DFT results

Formula	System	Theory	Remark	Result
fcc Cu Σ3(112)[1-10] symmetric tilt GB with N solute	interstitial solute, 1.6×10¹⁴ atoms/cm²	PBEsol + Landauer transport	the same calculation in r2SCAN missed its lab check on pure metals' clean boundaries; may not be converged	solute-induced increase in specific grain boundary resistance 0.254 fΩ m²; RA product 0.358 fΩ m²; 1 − T̄ (T̄ = mean electron transmission probability) 28.8 %; area-normalised Landauer conductance, G/A 0.8033 ×10¹⁵ S/m²
Zn at the (10-13)[1-210] symmetric tilt grain boundary in hcp Ru	substituting for Ru, 4.5 solute atoms per nm²	PBEsol + Landauer transport	the same calculation in r2SCAN missed its lab check on pure metals' clean boundaries; may not be converged	solute-induced increase in specific grain boundary resistance 0.243 fΩ m²; RA product 0.563 fΩ m²; 1 − T̄ (T̄ = mean electron transmission probability) 49.6 %; area-normalised Landauer conductance, G/A 0.8820 ×10¹⁵ S/m²
Σ3 (112) symmetric tilt grain boundary about the [1-10] axis in CsCl-type NiAl, with Mg substituting for Al	1.24 at/nm² of solute	PBEsol + Landauer transport	the same calculation in r2SCAN missed its lab check on pure metals' clean boundaries; may not be converged	solute-induced increase in specific grain boundary resistance 0.010 fΩ m²; RA product 0.290 fΩ m²; 1 − T̄ (T̄ = mean electron transmission probability) 23.4 %; area-normalised Landauer conductance, G/A 0.8056 ×10¹⁵ S/m²
Σ3 (112) symmetric tilt grain boundary about the [1-10] axis in CsCl-type RuAl, with Co substituting for Al	4.59 at/nm² of solute	r²SCAN + Landauer transport	this method missed its lab check on pure metals' clean boundaries; what a magnetic solute adds depends strongly on the functional; may not be converged	solute-induced increase in specific grain boundary resistance 0.447 fΩ m²; RA product 1.10 fΩ m²; 1 − T̄ (T̄ = mean electron transmission probability) 60.1 %; area-normalised Landauer conductance, G/A 0.5452 ×10¹⁵ S/m²
C54 TiSi2 (113) twin boundary with interstitial fluorine	solute coverage 1.4 nm⁻², axes a < b < c	r²SCAN + Landauer transport	this method missed its lab check on pure metals' clean boundaries; may not be converged	solute-induced increase in specific grain boundary resistance 0.13 fΩ m²; RA product 1.80 fΩ m²; 1 − T̄ (T̄ = mean electron transmission probability) 52.0 %; area-normalised Landauer conductance, G/A 0.2883 ×10¹⁵ S/m²
S substituting for Sc at the Σ5 (210)[001] symmetric tilt grain boundary in L12 Al3Sc	2.68 at/nm² of solute	LAK + Landauer transport	the same calculation in r2SCAN missed its lab check on pure metals' clean boundaries; may not be converged	solute-induced increase in specific grain boundary resistance 0.65 fΩ m²; RA product 2.21 fΩ m²; 1 − T̄ (T̄ = mean electron transmission probability) 55.9 %; area-normalised Landauer conductance, G/A 0.2528 ×10¹⁵ S/m²
interstitial H at the (211) twin boundary in θ-CuAl2	1.36 at/nm² of solute	PBEsol + Landauer transport	the same calculation in r2SCAN missed its lab check on pure metals' clean boundaries; may include another fault beside the boundary; may not be converged	solute-induced increase in specific grain boundary resistance 0.045 fΩ m²; RA product 0.912 fΩ m²; 1 − T̄ (T̄ = mean electron transmission probability) 47.4 %; area-normalised Landauer conductance, G/A 0.5192 ×10¹⁵ S/m²
H at the Σ5 (210)[001] symmetric tilt grain boundary in fcc Ir	interstitial, 1.21 solute atoms per nm²	PBEsol + spin-orbit coupling + Landauer transport	the same calculation in r2SCAN missed its lab check on pure metals' clean boundaries; may not be converged	solute-induced increase in specific grain boundary resistance -0.008 fΩ m²; RA product 0.490 fΩ m²; 1 − T̄ (T̄ = mean electron transmission probability) 48.9 %; area-normalised Landauer conductance, G/A 0.9982 ×10¹⁵ S/m²
Mn at the Σ9 (114)[1-10] symmetric tilt boundary in body-centred cubic Mo	on Mo sites, solute coverage 1.19 atoms/nm²	LDA + Landauer transport	the same calculation in r2SCAN missed its lab check on pure metals' clean boundaries; what a magnetic solute adds depends strongly on the functional; the functionals differ on the solute's moment; may not be converged; its magnetic state is unsure	solute-induced increase in specific grain boundary resistance -0.016 fΩ m²; RA product 0.809 fΩ m²; 1 − T̄ (T̄ = mean electron transmission probability) 51.0 %; area-normalised Landauer conductance, G/A 0.6299 ×10¹⁵ S/m²
interstitial C at the asymmetric 35.4° grain boundary (1 -4 1)/(-11 -4 5) (Σ27) in bcc W	site ranked 41 of 77 from the most stable by a learned potential, 0.78 solute atoms per nm²	PBEsol + Landauer transport	the same calculation in r2SCAN missed its lab check on pure metals' clean boundaries	solute-induced increase in specific grain boundary resistance 0.087 fΩ m²; RA product 1.45 fΩ m²; electron reflection coefficient R (mean), (1 -4 1) side incidence 58.1 %; electron reflection coefficient R (mean), (-11 -4 5) side incidence 57.3 %; area-normalised Landauer conductance, G/A 0.3972 ×10¹⁵ S/m²
H at the Σ9 (221)[1-10] symmetric tilt grain boundary in fcc Rh	interstitial solute, 1.15×10¹⁴ atoms/cm²	LAK + Landauer transport	the same calculation in r2SCAN missed its lab check on pure metals' clean boundaries; may not be converged	solute-induced increase in specific grain boundary resistance 0.002 fΩ m²; RA product 0.399 fΩ m²; 1 − T̄ (T̄ = mean electron transmission probability) 47.5 %; area-normalised Landauer conductance, G/A 1.193 ×10¹⁵ S/m²
asymmetric 61.9° (1 -5 5)/(-7 -1 1) Σ17 CSL boundary in CoSi2 (CaF2 structure) decorated with C interstitials	site at rank 2 of 107 in descending stability according to a machine-learned interatomic potential, solute atoms per area 0.99 nm⁻²	LAK + Landauer transport	the same calculation in r2SCAN missed its lab check on pure metals' clean boundaries; may depend on the cell's size; may not be converged	solute-induced increase in specific grain boundary resistance -0.27 fΩ m²; RA product 2.82 fΩ m²; electron reflection coefficient R (mean), (1 -5 5) side incidence 69.2 %; electron reflection coefficient R (mean), (-7 -1 1) side incidence 68.8 %; area-normalised Landauer conductance, G/A 0.2448 ×10¹⁵ S/m²
Ti at the Σ5 (310)[001] symmetric tilt grain boundary in fcc Al	on Al sites, solute coverage 0.99 atoms/nm²	LAK + Landauer transport	the same calculation in r2SCAN missed its lab check on pure metals' clean boundaries; the solute hardly binds there; the solute's site lies off the boundary plane; may not be converged	solute-induced increase in specific grain boundary resistance 0.124 fΩ m²; RA product 0.474 fΩ m²; 1 − T̄ (T̄ = mean electron transmission probability) 40.0 %; area-normalised Landauer conductance, G/A 0.8448 ×10¹⁵ S/m²
Cu substituting for Si at the (110) twin boundary in MnP-type NiSi	2.94 solute atoms per nm²	LAK + Landauer transport	the same calculation in r2SCAN missed its lab check on pure metals' clean boundaries; may not be converged	solute-induced increase in specific grain boundary resistance 0.4 fΩ m²; RA product 1.58 fΩ m²; 1 − T̄ (T̄ = mean electron transmission probability) 48.7 %; area-normalised Landauer conductance, G/A 0.3074 ×10¹⁵ S/m²